DFT results

gas-phase EI fragmentation RhF4 + e⁻ → [RhF3]⁺ + F + 2e⁻ by r²SCAN-D4//ωB97X-D3(BJ) (remark: not checked against measurements; a ground state's spin is unsure) => 0 K thermochemical limit for the reaction 14.62 eV
surface-hydroxylated m-HfO2(-111) (2.3 OH_t and 2.3 OH_br per nm²), O atom (bonded to C, and to Hf of the surface; O-C 1.27 Å, O-surface Hf 2.20 Å) of intact adsorbed CoCp(CO)2, coverage 0.76 per nm² by HSE06 ΔSCF on r²SCAN+rVV10 geometries (remark: its lab check passed, but had no case like this; a bond of the surface opens) => O 1s XPS binding energy referred to the vacuum level of the surface before adsorption and calibrated to a single measured peak 536.44 eV, O 1s CLS relative to the substrate component 1.25 eV
Ru (P63/mmc), (40-43) facet, unreconstructed, terrace ending in a close pair of planes, vicinal to (10-11), lowest-energy edge termination in PBEsol, whose least coordinated atom is Ru with 8 neighbours by PBEsol (remark: not checked against measurements) => electron work function 5.01 eV; vs measured: Ru (hcp, P63/mmc): work function 4.52 eV (photoelectric)
reaction Mo((CH3)3CN)2Cl2* + Si(CH3)3* → Mo((CH3)3CN)2Cl* + SiCl(CH3)3* on Mo(110) by optB88-vdW//rev-vdW-DF2 (remark: this method puts whole depositions too far uphill) => ΔrE for separately adsorbed species 1.36 eV
non-crystalline In–Ga–Zn oxide with [In]:[Ga]:[Zn] = 1:3:6, Ga atom (bonded to 4 O; 2.82 Å from the defect) at interstitial H (charge -1; as a hydroxyl; nearest metals Zn at 2.5 Å, Zn at 2.6 Å, Zn at 2.7 Å, Ga at 2.8 Å and Ga at 2.8 Å) by r²SCAN (remark: such values missed their lab check; a learned potential made the glass; metals trap two of the electrons, and in HSE06 such forms are almost never as stable as charge +1) => quadrupole interaction constant C_Q of the ⁷¹Ga nucleus 15.5 MHz, asymmetry parameter η of the electric field gradient tensor 0.65
gas-phase ion-pair formation e⁻ + CF3CH=CF2 → CF2=CH⁻ + CF3⁺ + e⁻, parent molecule: 1,1,3,3,3-pentafluoropropene by ωB97M-V//ωB97X-D3(BJ) (remark: not checked against measurements) => 0 K thermochemical limit for the reaction 11.80 eV
SiO2(0001) (α-quartz) with a surface hydroxyl density of 9.7 nm⁻² in the form of geminal silanols, etch step (*O)2SiF2 + HF(g) → (*O)SiF3 + *OH (HF breaking the Si-O back bond, with a neighbouring group of the surface as the proton's relay), 1.44 nm² cell by HSE06-D3(BJ)//r²SCAN+rVV10 (remark: r2SCAN+rVV10 missed its lab check on barriers; a higher saddle may lie on the way; the saddle covers only a later part of the step; the saddle covers only part of the step) => reverse activation energy 0.55 eV
polar orthorhombic (Pca21) ZrO2 with Al on 6.25% of the cation sites and compensating vacancies on 1.56% of the O sites, (001) film at +1% biaxial strain, one quasi-random Zr30Al2O63 cell, uniform polarization reversal through the tetragonal structure by r²SCAN+rVV10 (remark: not checked against measurements; the tetragonal structure is distorted; the reversed state isn't stable) => energy barrier to the tetragonal phase 12.7 meV per formula unit